Simulation summary

crystal & symmetry & measured & method & result \\
\hline
MnVF$_5$ & C2/c & - & r2SCAN+U & density 3.59 g/cm³; energy above competing phases 6 meV/atom \\
Au$_3$Cd$_3$Sn$_7$ & P3m1 & - & r2SCAN & density 8.05 g/cm³; energy above competing phases 42 meV/atom; cohesive energy 2.89 eV/atom; states at Fermi level 0.33 per eV per atom \\
Zr5Cd3 & P63/mcm & - & PBE & density 7.36 g/cm³; energy above competing phases 121 meV/atom; cohesive energy 4.15 eV/atom; states at Fermi level 1.09 per eV per atom \\
Li5Fe2N4 & C2 & - & r2SCAN & density 3.26 g/cm³; energy above competing phases 87 meV/atom; cohesive energy 3.74 eV/atom; states at Fermi level 0.22 per eV per atom \\
Rb$_2$PdSb$_2$ & Cmcm & - & r2SCAN+rVV10 & density 4.99 g/cm³; energy above competing phases -36 meV/atom; cohesive energy 2.91 eV/atom \\
GaHf$_4$Se$_4$S$_4$ & F$\bar{4}$3m & - & PBE & density 6.58 g/cm³; energy above competing phases 82 meV/atom; cohesive energy 5.19 eV/atom; states at Fermi level 0.45 per eV per atom \\
NaLaTcO$_4$ & Aem2 & - & r2SCAN & density 5.77 g/cm³; energy above competing phases 31 meV/atom; cohesive energy 5.70 eV/atom \\
ordered GeTe$_{0.25}$Se$_{0.75}$ & P3m1 & - & r2SCAN+D4 & density 5.41 g/cm³; energy above competing phases 9 meV/atom \\
InGaS2 & Pmn21 & - & r2SCAN & density 4.47 g/cm³; energy above competing phases 54 meV/atom; cohesive energy 3.47 eV/atom \\
CaMgGe & Pnma & - & r2SCAN & density 3.28 g/cm³; energy above competing phases -93 meV/atom; cohesive energy 3.22 eV/atom \\
Ca$_2$Pd$_7$Zn$_{10}$ & R3m & - & r2SCAN & density 8.09 g/cm³; energy above competing phases 55 meV/atom; cohesive energy 3.02 eV/atom; states at Fermi level 0.45 per eV per atom \\
NiCoMnF$_6$ & P312 & - & r2SCAN+U & density 4.54 g/cm³; energy above competing phases 44 meV/atom \\
V$_4$CrIrSi$_2$ & Pm & - & r2SCAN & density 8.29 g/cm³; cohesive energy 5.39 eV/atom; states at Fermi level 0.583 per eV per atom \\
PdNpTe & P6$_3$/mmc & - & PBE & density 11.08 g/cm³; cohesive energy 4.23 eV/atom; states at Fermi level 0.661 per eV per atom \\
MgIrIn$_2$ & Cmcm & - & r2SCAN & density 9.13 g/cm³; cohesive energy 3.73 eV/atom; states at Fermi level 0.30 per eV per atom \\
Ca$_3$AsCl$_3$ & Pm$\bar{3}$m & - & r2SCAN+rVV10 & density 2.68 g/cm³; energy above competing phases -26 meV/atom; cohesive energy 4.31 eV/atom \\
YGaI & P$\bar{3}$m1 & - & r2SCAN+rVV10 & density 5.53 g/cm³; energy above competing phases -72 meV/atom; cohesive energy 4.17 eV/atom; states at Fermi level 0.21 per eV per atom \\
LiMnO$_2$ & Pnnm & LiMnO2 (orthorhombic, Pmmn): density = 4.2 g/cm³ & r2SCAN+U+rVV10 & density 4.35 g/cm³ \\
ReTeS & F$\bar{4}$3m & - & PBE & density 8.70 g/cm³; cohesive energy 4.81 eV/atom \\
KIrS$_2$ & R$\bar{3}$m & - & PBE & density 6.03 g/cm³; energy above competing phases -78 meV/atom; cohesive energy 4.30 eV/atom \\
Y2Cu6Be9Al2 & R-3m & - & PBE & density 5.00 g/cm³; energy above competing phases 73 meV/atom; cohesive energy 3.87 eV/atom; states at Fermi level 0.34 per eV per atom \\
Li$_5$Mn$_3$P$_4$ & P$\bar{4}$m2 & - & r2SCAN & density 2.75 g/cm³; energy above competing phases 28 meV/atom; cohesive energy 3.32 eV/atom; states at Fermi level 0.16 per eV per atom \\
Fe$_4$F$_{13}$ & R$\bar{3}$m & - & r2SCAN+U & density 3.38 g/cm³; energy above competing phases 30 meV/atom \\
Ni$_2$Hf$_3$Ta$_2$O$_{13}$ & Pm & - & PBE & density 7.13 g/cm³; energy above competing phases 88 meV/atom; cohesive energy 6.91 eV/atom; states at Fermi level 0.16 per eV per atom \\
ScIn & Pm-3m & - & r2SCAN & density 5.95 g/cm³; cohesive energy 3.72 eV/atom \\
Ca$_4$Co$_4$O$_9$ & P2/m & - & r2SCAN+U & density 4.13 g/cm³ \\
YOI & P4/nmm & - & r2SCAN+D3 & density 5.42 g/cm³; energy above competing phases -115 meV/atom \\
Cs3AuSe & P4/nmm & - & r2SCAN+rVV10 & density 5.10 g/cm³; energy above competing phases 21 meV/atom; cohesive energy 2.67 eV/atom \\
SiO$_2$ & P$\bar{4}$m2 & SiO2 (hexagonal): density = 2650 kg/m³, or 2.65 g/cm³ (298 K); SiO2 (phase not stated): cohesive energy = 6.43 eV per atom (heats of formation) & PBE & density 1.59 g/cm³; cohesive energy 6.36 eV/atom \\
LiBaBr3 & Ama2 & - & r2SCAN & density 4.25 g/cm³; energy above competing phases 20 meV/atom; cohesive energy 3.73 eV/atom \\
Al$_3$C$_2$N$_3$ & Cm & - & PBE & density 2.95 g/cm³; cohesive energy 5.59 eV/atom \\
Sc3GeC & Pm-3m & - & r2SCAN & density 4.18 g/cm³; energy above competing phases -62 meV/atom; cohesive energy 5.57 eV/atom; states at Fermi level 0.47 per eV per atom \\